DFT results

PBEsol on HSE06 geometries run on monoclinic indium gallium zinc oxide (P2/m), v_Zn–Sn_Ga center, Ga and Zn ordered in rows, charge 0, spin 1/2, about C1 symmetry, nucleus: Sn with 5 O at 1.95 to 2.05 Å, part of the defect, 4.84 Å from the atom with the most spin (remark: this charge is never the stable one; the isotropic part lacks core polarization) finished: isotropic ¹¹⁹Sn hyperfine coupling constant A_iso = 10.0 MHz, anisotropic ¹¹⁹Sn hyperfine coupling constant b (A∥ = a + 2b) = -0.37 MHz
PBEsol on HSE06 geometries run on rutile tin(IV) oxide (P4_2/mnm), v_Sn–v_O center, charge -1, spin 1/2, about C1 symmetry, nucleus: Sn with 6 O at 2.02 to 2.08 Å, 2.07 Å from the atom with the most spin (remark: the isotropic part lacks core polarization) finished: isotropic ¹¹⁹Sn hyperfine coupling constant A_iso = 244 MHz, anisotropic ¹¹⁹Sn hyperfine coupling constant b (A∥ = a + 2b) = 4.12 MHz
HSE run on c-elemental silicon, C_i–Sn_Si center, charge -1, spin 1/2, about Cs symmetry, nucleus: Sn with 4 Si at 2.55 to 2.63 Å, part of the defect, 3.24 Å from the atom with the most spin (remark: probably depends on the cell's size; the isotropic part lacks core polarization) finished: isotropic ¹¹⁹Sn hyperfine coupling constant A_iso = -527 MHz, anisotropic ¹¹⁹Sn hyperfine coupling constant b (A∥ = a + 2b) = 24.3 MHz
PBEsol on HSE06 geometries run on wurtzite ZnO (P63mc), Sn on Zn's site next to a vacancy of Zn, charge +1, spin 1/2, about C1 symmetry, nucleus: Sn with 5 O at 1.92 to 2.28 Å, part of the defect, 4.41 Å from the atom with the most spin (remark: the isotropic part lacks core polarization) finished: isotropic ¹¹⁹Sn hyperfine coupling constant A_iso = 6.50 MHz, anisotropic ¹¹⁹Sn hyperfine coupling constant b (A∥ = a + 2b) = -0.13 MHz
DD-PBE0 on HSE06 geometries run on monoclinic zirconium oxide, Sn_Zr, charge +1, spin 1/2, about C1 symmetry, nucleus: Sn with 7 O at 2.03 to 2.41 Å, part of the defect, 2.17 Å from the atom with the most spin (remark: the isotropic part lacks core polarization) finished: isotropic ¹¹⁹Sn hyperfine coupling constant A_iso = 137 MHz, anisotropic ¹¹⁹Sn hyperfine coupling constant b (A∥ = a + 2b) = 5.15 MHz
HSE run on β-trisilicon tetranitride, Sn_Si, charge -1, spin 1/2, about Cs symmetry, nucleus: Sn with 4 N at 2.03 to 2.11 Å, part of the defect and with the most spin (remark: this charge is never the stable one; the isotropic part lacks core polarization) finished: isotropic ¹¹⁹Sn hyperfine coupling constant A_iso = -11450 MHz, anisotropic ¹¹⁹Sn hyperfine coupling constant b (A∥ = a + 2b) = -201 MHz